DFT results

Q: What does r²SCAN give for Lu substituting for Ho in HoNi4Au [F-43m] (1 in 4) (remark: doubtful: the cells may be in different spin or electronic states, so their differences needn't come from the stated change)?
A: The substitution energy is 1.68 eV.

Task: estimate the GGA-PBEsol result for a Fe_Mo center in Nb₂MoRu [Fm3̄m] (substituted fraction x = 1/8).
Answer: substitution energy 0.44 eV

Task: estimate the r²SCAN result for a Ga_Be center in Sr₃BeN₂O [P4/mmm] (substituted fraction x = 1/4).
Answer: substitution energy 2.32 eV

Task: estimate the HSE result for a P_As center in In₃AlAsSb₃ [P3m1] (substituted fraction x = 1/4).
Answer: substitution energy 0.26 eV

Q: What does rev-vdW-DF2 give for a Sr_Ba center in Ba₂Mg₆In [C2/m] (substituted fraction x = 1/8) (remark: doubtful: it includes the strain energy of another functional's geometry)?
A: The substitution energy is 0.04 eV.

Task: estimate the r²SCAN result for Au substituting for Pt in Pt [I4/mmm] (1 in 32).
Answer: substitution energy 0.40 eV

Task: estimate the GGA-PBEsol result for Cd substituting for Al in β1-Cu3Al [Fm-3m] (1 in 8).
Answer: substitution energy 1.05 eV

Task: estimate the HSE result for Hf substituting for Zr in ZrPdAs [P31m] (1 in 9).
Answer: substitution energy 0.40 eV

Task: estimate the HSE result for a Ta_Nb center (site 1 of 3) in Nb₃MoAl₂C₂ [P3m1] (substituted fraction x = 1/12).
Answer: substitution energy 0.01 eV

Q: What does r²SCAN give for a Bi_Sn center in Au₇Ag₃Sn₂ [P2/m] (substituted fraction x = 1/4)?
A: The substitution energy is 0.42 eV.

Task: estimate the MACE-MPA-0 (machine-learned potential) result for a Zn_Ag center (3-fold site) in Ag₂BiO₃ [Pnn2] (substituted fraction x = 1/8).
Answer: substitution energy -2.20 eV

Q: What does GGA-PBEsol give for Ga substituting for Pd in PdSnSe3 [C2/m] (1 in 6) (remark: doubtful: it includes the strain energy of another functional's geometry)?
A: The substitution energy is 0.12 eV.

Task: estimate the r²SCAN result for a Si_C center in V₄SnC₂Se [P6̄m2] (substituted fraction x = 1/8).
Answer: substitution energy 2.15 eV

Task: estimate the SCAN result for a Co_V center in Mg₃V₂O₈ (magnesium orthovanadate) [Cmce] (substituted fraction x = 1/4) (remark: doubtful: it includes the strain energy of another functional's geometry).
Answer: substitution energy 7.82 eV

Q: What does r²SCAN give for a Si_As center (site 1 of 2) in In₈N₃As₅ [I4̄m2] (substituted fraction x = 1/10)?
A: The substitution energy is 1.57 eV.

Task: estimate the HSE result for a Pb_In center in Cu₅In [P6̄2m] (substituted fraction x = 1/6).
Answer: substitution energy 0.86 eV

Q: What does HSE give for an Al_Cu center in H₂CuSe₂O₆ [P2₁/c] (substituted fraction x = 1/4) (remark: not the ground state; doubtful: it includes the strain energy of another functional's geometry)?
A: The substitution energy is -3.67 eV.

Q: What does GAM give for an Ir_Ru center in Ru₂CoNi₂Al₅ [P4/mmm] (substituted fraction x = 1/8) (remark: doubtful: it includes the strain energy of another functional's geometry)?
A: The substitution energy is -0.61 eV.

Task: estimate the r²SCAN+SOC result for Te substituting for Se (next to 4 Zn) in CdZn7S6Se2 [P1] (1 in 4) (remark: doubtful: it includes the strain energy of another functional's geometry).
Answer: substitution energy 0.94 eV

Task: estimate the r²SCAN result for Si substituting for Sb in V6GeSb [Pm-3] (1 in 4).
Answer: substitution energy -1.08 eV

Task: estimate the HSE result for a N_B center in Ta₅GaB₂ [Fmmm] (substituted fraction x = 1/8) (remark: doubtful: it includes the strain energy of another functional's geometry).
Answer: substitution energy 0.87 eV

Task: estimate the GGA-PBEsol result for a Ga_Zn center (site 4 of 5) in ordered ZnS₀.₆₂₅Se₀.₃₇₅ [Pmm2] (substituted fraction x = 1/16).
Answer: substitution energy 1.50 eV

Q: What does r²SCAN+D3(BJ) give for a Hf_Ta center in TaZn₂Al₅ [C2/m] (substituted fraction x = 1/4) (remark: doubtful: it includes the strain energy of another functional's geometry)?
A: The substitution energy is -0.47 eV.

Q: What does HSE give for Cd substituting for In (11-fold site) in Sc3Ni2In4 [P-6] (1 in 12)?
A: The substitution energy is 0.20 eV.

Task: estimate the MACE-MPA-0 (machine-learned potential) result for S substituting for Cl in LuH2O2Cl [Pnma] (1 in 8).
Answer: substitution energy 2.71 eV

Task: estimate the r²SCAN+rVV10 result for an Y_La center in Cs₃LaI₆ [P4₂/m] (substituted fraction x = 1/4).
Answer: substitution energy 0.31 eV

Task: estimate the GGA-PBEsol result for a Cr_W center in WZn₆ [Fm3̄m] (substituted fraction x = 1/4) (remark: doubtful).
Answer: substitution energy -0.10 eV

Task: estimate the HSE result for Ru substituting for Rh in Ir2RhGa4 [I4/mmm] (1 in 4) (remark: doubtful: it includes the strain energy of another functional's geometry).
Answer: substitution energy 0.52 eV

Task: estimate the HSE result for a Hg_Al center (next to 2 Al and 6 Cu) in Ca₂Cu₇Al₃ [P2/m] (substituted fraction x = 1/6) (remark: doubtful: it includes the strain energy of another functional's geometry).
Answer: substitution energy 0.39 eV

Q: What does HSE give for a Sb_Hg center in Ag₂HgSiS₄ [Pmn2₁] (substituted fraction x = 1/4) (remark: doubtful: it includes the strain energy of another functional's geometry)?
A: The substitution energy is 1.35 eV.

Task: estimate the MACE-MPA-0 (machine-learned potential) result for a Ga_Fe center (next to 6 Fe, 2 Ni and 4 Pt) in Fe₃Pt₂Ni₃ [P4mm] (substituted fraction x = 1/12).
Answer: substitution energy -0.63 eV

Q: What does mBEEF give for a Si_Sn center in cubic barium stannate [Pm3̄m] (substituted fraction x = 1/8) (remark: doubtful: it includes the strain energy of another functional's geometry)?
A: The substitution energy is -1.01 eV.